* gas-phase reaction ZnMe(OAc) → ZnMe + OAc: a collision-limit estimate on CCSD(T)//PBE0-D3(BJ) (remark: not checked against measurements; the program warned about an electronic state) log10 of an upper bound on the high-pressure rate constant in s⁻¹ (200 °C) -33.1, log10 of an upper bound on the high-pressure rate constant in s⁻¹ (300 °C) -24.2, log10 of an upper bound on the high-pressure rate constant in s⁻¹ (400 °C) -17.9
* Au(100) slab, initially bare, with F surface coverage of 17.8 atoms per square nanometre, 1.34 nm² cell: RPBE//r²SCAN+rVV10 (remark: a rebuilt layer, which a real surface needn't reach; r2SCAN+rVV10 missed its lab check on level shifts) work function 7.58 eV, change in work function from the unmodified surface 2.73 eV
* zinc-blende GaP in F-43m, Li on Ga's site, charge -1, spin 1/2, about C3v symmetry, nucleus: Li with 4 P at 2.33 to 2.54 Å, part of the defect, 2.54 Å from the atom with the most spin: r²SCAN on HSE06 geometries isotropic ⁷Li hyperfine coupling a -6.59 MHz, axial ⁷Li hyperfine coupling b (A∥ = a + 2b) 1.74 MHz, quadrupole coupling eQVzz/h of ⁷Li -0.15 MHz, net spin on the atom (in its Voronoi cell) 0.048 electrons
* pristine monoclinic HfO$_2$(001), C atom (in C2H5; bonded to 2 H and C, and to Hf of the surface) of reacted AlEt3 (split into C4H10Al (on Hf and O) and C2H5 (on Hf)), coverage 0.95 per nm²: HSE06 ΔSCF on r²SCAN+rVV10 geometries (remark: its lab check passed, but had no case like this; the surface is metastable, as it has a lower form; other products may be lower) core-level C 1s binding energy (from the vacuum level of the adsorbate-free surface, calibrated to one measured line) 288.53 eV
* clean AlAs(110) surface, reaction Si2H6(g) → SiH3* + SiH3* (dissociative adsorption; SiH3 goes to the Al atom and SiH3 to the As atom) at two bonded surface atoms (bare Al and bare As), 1.36 nm² cell: r²SCAN+rVV10 (remark: charges from the smooth valence density) Bader charge of the reacting As atom at the transition state -1.80 e, Bader charge of the reacting Al atom at the transition state 2.02 e
* hydroxylated alpha-phase Al$_2$O$_3$ (1$\bar{1}$02) carrying terminal OH at 4.1 nm⁻² and bridging OH at 4.1 nm⁻², ordered monolayer of the silanetriol C10H7F17O3Si (O-H* + R-Si(OH)3 → O-Si(OH)2R* + H2O, R = 1H,1H,2H,2H-perfluorodecyl), 2.74 molecules per nm², 2 per cell: BEEF-vdW on rev-vdW-DF2 geometries (remark: this kind of calculation missed its lab check; such changes were mostly too negative; the silanes aren't cross-linked) change in work function on coating (the step in the vacuum level, with no band bending) 0.92 eV
* (110) rs-MgO/rs-ZnO SL, 2 and 1 cation planes in turn, stress-free: HSE06 on r²SCAN+rVV10 geometries (remark: not checked against measurements) energy relative to 0.667 rock-salt MgO + 0.333 wurtzite ZnO 80.7 meV per formula unit
* non-crystalline Ga-Zn oxide of metal composition Ga:Zn = 1:1, O atom (neighbours Ga at 1.83 Å (which has 4 O), Zn at 1.95 Å (4 O), Zn at 1.96 Å (4 O); 3.17 Å from the defect) at an O vacancy holding one H (charge -1; as H on metal; the missing O was bonded to 2 Ga and 1 Zn; nearest metals Ga at 1.8 Å, Ga at 1.8 Å, Zn at 2.4 Å, Zn at 3.0 Å and Zn at 3.3 Å): HSE06 ΔSCF on r²SCAN geometries (remark: not checked against measurements; a learned potential made the glass; metals trap two of the electrons; without the cell's charged background, about 0.2 eV higher per unit of positive charge) core-level O 1s binding-energy shift (relative to its element's mean in the defect-free film) -0.57 eV
* bare TiO$_2$ anatase (101) surface, surface Ti atom (bonded to 5 O, and to Cl of the adsorbate; 0.7 Å below the adsorbate-free surface's top heavy atom) beside intact adsorbed AlMe2Cl, coverage 0.86 per nm²: r²SCAN ΔSCF on r²SCAN+rVV10 geometries (remark: its lab check passed, but had no case like this; less sure for a transition metal in a compound) initial-state part of the Ti 2p3/2 shift (relative to the substrate's own line) -0.14 eV
* otherwise clean AlN(10-10), reaction GeH4(g) + NH2* → NH(GeH3)* + H2(g) (exchange with a surface group; the molecule's Ge atom gives one of its own H atoms to the leaving group, and takes the surface's) at a surface Al atom, a neighbouring N bears H, 1.23 nm² cell: transition-state theory on ωB97M-V//r²SCAN+rVV10 (remark: not checked against measurements; a lower path may exist; the reference surface relaxed to a lower form; the surface rearranged as it relaxed) log10 of the rate of crossing the barrier in s⁻¹ (from the gas at 1 Torr, per free site, 1100 °C) -4.3, log10 of the rate of crossing the barrier in s⁻¹ (from the gas at 1 Torr, per free site, 1350 °C) -2.7, log10 of the rate of crossing the barrier in s⁻¹ (from the gas at 1 Torr, per free site, 1600 °C) -1.6, log10 of the rate constant of crossing the barrier in s⁻¹ (from an intermediate, 1100 °C) 1.9, log10 of the rate constant of crossing the barrier in s⁻¹ (from an intermediate, 1350 °C) 3.9, log10 of the rate constant of crossing the barrier in s⁻¹ (from an intermediate, 1600 °C) 5.4
* 4H-silicon carbide, Si vacancy defect paired with a Ti-on-Si substitution, on the hexagonal site of Si and the quasi-cubic site of Si, net spin 3 μB at charge -1 and 2 μB at charge -2: hybrid DFT (HSE06) (remark: the same atoms are lower as another defect; the spin is unsure; such barriers missed their lab check, and real ones can be far lower) classical capture barrier from the configuration-coordinate curves (electron capture at charge -1) 0.87 eV, Marcus capture barrier (electron capture at charge -1) 0.37 eV
* amorphous InGaZnO_x (In/Ga/Zn molar ratio 1/3/6), Zn atom (bonded to 3 O and 1 H; to 3 O without the defect; 1.79 Å from the defect) at an O vacancy with one H 2.9 Å away (charge -1; as H on metal; the missing O was bonded to 1 Ga and 3 Zn; the metals nearest to the vacant site are Zn at 1.7 Å, Ga at 1.7 Å, Zn at 1.7 Å, Zn at 2.6 Å and Zn at 2.9 Å): DFT (r2SCAN) (remark: such values missed their lab check; a learned potential made the glass; metals trap two of the electrons, and in HSE06 such forms are almost never as stable as charge +1) quadrupole coupling C_Q of ⁶⁷Zn -31.3 MHz, field-gradient asymmetry η 0.25
* nickel monosilicide in Pnma, MnP-type structure, axes b < a < c, in uniaxial strain normal to (001), lateral lattice held: DFT (r2SCAN) lowest phonon frequency (over a small supercell's wavevectors without the translations, negative if imaginary, at 6% tensile strain) 3.39 THz, lowest phonon frequency (over a small supercell's wavevectors without the translations, negative if imaginary, at 9% tensile strain) 2.43 THz
* carbon in Fd$\bar{3}$m, Hf on a lattice site, charge +1, spin 1/2, about Cs symmetry: hybrid DFT (HSE06) net spin on all the C atoms 0.87 electrons, net spin on all the Hf atoms 0.13 electrons
* InGaZnO4 in P2/m, Al on Ga's site next to interstitial O, with its cations ordered, net spin 1 μB at charge -1 and 0 μB at charge -2, in a metastable form at charge -2: DD-r²SCAN (remark: one charge is never the lowest (negative U); the pair isn't bound at some charges; one vibration describes it poorly; from an extrapolated curve; such barriers missed their lab check, and real ones can be far lower) classical capture barrier from the configuration-coordinate curves (hole capture at charge -2) 1.44 eV
* SiH$_4$* scission to SiH$_3$* + H* on Si-terminated PtSi (011) (axis convention b < a < c) precovered by 17.7 Pt nm⁻², 1.58 nm² cell: harmonic transition-state theory on RPBE//rev-vdW-DF2 (remark: the saddle has no imaginary mode on a rigid slab) log10 of the reaction probability per collision from the gas (300 °C) -5.1
* ordered Hf$_{0.5}$Zr$_{0.5}$O$_2$ in Pc, N interstitial, net spin 0 μB at charge +5 and 1 μB at charge +4, in a metastable form at charge +5: DFT (r2SCAN) (remark: one charge is never the lowest (negative U); an unsure charge correction; one charge would lose its carrier to a band; a lower structure may be missing; the host itself traps this carrier about as well; this method missed its lab check) transition level above valence band (+5/+4) -0.41 eV, transition level below conduction band (+5/+4) 4.88 eV
* H$_3$PO$_4$-aided breaking of the Si-Si bond by H2O under aqueous conditions in silicon modeled as the cluster SiH(OH)$_2$-SiH$_3$, 3 further explicit waters, etchant at 1 mol/L, direct path with no adduct: ωB97M-V/C-PCM//B3LYP-D4 (remark: this method missed its lab check) Gibbs energy barrier at 25 °C (largest rise from the reactants or any minimum reached first) 102.6 kJ/mol, log10 of the Eyring rate per bond in s⁻¹ (25 °C, 1 mol/L of etchant) -5.2
* zinc-blende gallium antimonide in F$\bar{4}$3m, Si-on-Sb substitution, charge -1, atom: Sb with 4 Ga at 2.65 to 2.69 Å, 4.3 Å from the defect: HSE06 ΔSCF on r²SCAN geometries (remark: such values missed their lab check, which had only other elements; one k-point can split like atoms by about 0.3 eV) core-level Sb 3d binding-energy shift (relative to the perfect crystal) -0.23 eV
* Cl loss from Si$_2$Cl$_6$* to give SiCl$_2$SiCl$_3$* and Cl* on the Si-terminated (110) facet of Mo$_3$Si already carrying 14.8 F adatoms per nm², 1.35 nm² cell: r²SCAN+rVV10//rev-vdW-DF2 (remark: the same calculation in rev-vdW-DF2 missed its lab check on clean surfaces' barriers; the surface itself rearranges; the layer rearranges into a lower form than its reference; the layer has a lower arrangement that the search missed; counts from the reactant's rearranged layer; the top may be too high, as its layer is in a higher form than the reactant's; may include a further rebuilding of the surface; a lower path may have been missed) activation barrier from the adsorbed reactant 2.32 eV
* amorphous InGaZnO_x (In/Ga/Zn molar ratio 1/2/1), O atom (of a hydroxyl; neighbours Ga at 1.89 Å (which has 5 O), Ga at 2.05 Å (5 O); H at 1.001 Å; 1.0 Å from the defect) at interstitial H (charge +1; as a hydroxyl; nearest metals Ga at 2.4 Å, Ga at 2.4 Å, Zn at 2.6 Å, Zn at 2.7 Å and In at 2.8 Å), 1 eV broadening, energy scale calibrated to ZnO's measured peak: LAK with a full core hole on r²SCAN geometries (remark: not checked against measurements; a learned potential made the glass) peak cross-section of the O K-edge absorption (1st of 2 peaks) 0.95 Mb, peak cross-section of the O K-edge absorption (2nd of 2 peaks) 1.58 Mb
* gas-phase ligand-exchange reaction ZrCl$_4$ + SiF$_4$ → ZrCl$_3$F + SiClF$_3$: ωB97X-D3(BJ) reaction entropy at 298 K and 1 bar 25.7 J/(mol K), zero-point contribution to the reaction enthalpy -1.4 kJ/mol
* amorphous InGaZnO_x (In/Ga/Zn molar ratio 2/1/3), In atom (bonded to 5 O; 2.60 Å from the defect) at two interstitial H from a split H2 (charge 0; as one H on metal and a hydroxyl; the metals nearest to either H are Zn at 1.7 Å, Zn at 1.8 Å, Zn at 2.2 Å, In at 2.6 Å and In at 2.8 Å): DFT (r2SCAN) (remark: not checked against measurements; a learned potential made the glass; with the core hole its sign may differ) initial-state In 1s binding-energy shift (relative to its element's mean in the defect-free film) 0.22 eV, initial-state In 1s binding-energy shift (relative to the same atom without the defect) 0.35 eV
* m-zirconia, Ti-on-Zr substitution paired with a Ge-on-Zr substitution, charge 0: DFT (r2SCAN) Bader charge of O (one atom 3.1 Å from the defect's centre) -1.32 e, Bader charge of O (one atom 3.4 Å from the defect's centre) -1.29 e, Bader charge of O (mean over 2 atoms 3.8 Å from the defect's centre, the lower in value of 2 sorts there) -1.32 e, Bader charge of O (one atom 3.8 Å from the defect's centre, the higher in value of 2 sorts there) -1.21 e, Bader charge of Zr (one atom 4.0 Å from the defect's centre) 2.66 e, Bader charge of O (one atom 4.1 Å from the defect's centre) -1.33 e